{"compound": "BaCaFSb", "space_group": "P4/nmm", "system": "same cell size and shape as BaCaAsF", "method": "SevenNet-l3i5+D3(BJ) (machine-learned potential)", "softest optical mode frequency at q = 0 (negative if unstable) [cm-1]": 54.89}